Au7AgCuSn3 in #44, -2.4% uniaxial strain along [010] by HISS -> theoretical bandgap energy 0.00 eV
HfW4Si3C8 in P3m1 by DFT-LDA -> theoretical bandgap energy 0.00 eV